{"formula": "Sn2GeSi", "sg": "P-6m2", "xc": "DFT (PBEsol)", "N(E) within ~0.4 eV of EF [states/eV per atom]": 0.080}